GeSiCSn (P3m1)
functional: DFT (PBEsol)
formation energy per atom: 0.4 eV atom⁻¹

Ta5NbN6 (Cm)
functional: PET-OMat-S (machine-learned potential)
formation energy per atom: -1.2 eV atom⁻¹

gamma-MoC
functional: LAK
formation energy per atom: -0.1 eV atom⁻¹
observed: formation enthalpy = -8.4 kJ/mol, or -0.0435 eV/atom (simple hexagonal, 298 K)

Hf₅CN₄ (R-3m)
functional: DFT (PBEsol)
remark: doubtful: it includes the strain energy of another functional's geometry
formation energy per atom: -2.0 eV atom⁻¹

LaYTa₂O₈ (C2)
functional: DFT (PBEsol)
remark: doubtful: it includes the strain energy of another functional's geometry
formation energy per atom: -3.3 eV atom⁻¹

Mg₂ZrGeO₆ (Pmm2)
functional: PW91
remark: doubtful: it includes the strain energy of another functional's geometry
formation energy per atom: -2.4 eV atom⁻¹

CoCuAl2 (P4/mmm)
functional: DFT-LDA
formation energy per atom: -0.4 eV atom⁻¹

LaScSb2O6 (R3m)
functional: SevenNet-0+D3(BJ) (machine-learned potential)
formation energy per atom: -2.4 eV atom⁻¹

Sc₄IrPtGa₂ (R-3m)
functional: AM05
remark: doubtful: it includes the strain energy of another functional's geometry
formation energy per atom: -0.8 eV atom⁻¹

ReSeS (P-6m2)
functional: SevenNet-l3i5 (machine-learned potential)
remark: doubtful: it includes the strain energy of another functional's geometry
formation energy per atom: -0.2 eV atom⁻¹

LuScSi₂O₇ (C2)
functional: DFT (r2SCAN)
formation energy per atom: -3.5 eV atom⁻¹

PtNiSi₂ (Pm)
functional: WC
remark: doubtful: it includes the strain energy of another functional's geometry
formation energy per atom: -0.6 eV atom⁻¹